tetragonal Sn4RhMn in I422
functional: r²SCAN
highest magnetic moment on any atom: 3.51 μB
net magnetization: 0.00 T
absolute DOS spin polarization at E_F: 0.0 %
ferromagnetic stabilization energy relative to the lowest competing magnetic order: -29.1 meV per magnetic atom

tetragonal V2Mn15O20 in P-4
functional: r2SCAN+U
highest magnetic moment on any atom: 4.01 μB

ScFe2Si2 in I4/mmm
functional: r²SCAN
highest magnetic moment on any atom: 2.50 μB
net magnetization: 0.79 T
absolute DOS spin polarization at E_F: 7 %
ferromagnetic stabilization energy relative to the lowest competing magnetic order: 54.9 meV per magnetic atom

tetragonal ScYbAs in I4/mmm
functional: r2SCAN+rVV10
remark: the magnetic order is undecided
highest magnetic moment on any atom: 0.42 μB
net magnetization: 0.12 T
absolute DOS spin polarization at E_F: 53 %
ferromagnetic stabilization energy relative to the lowest competing magnetic order: 4 meV per magnetic atom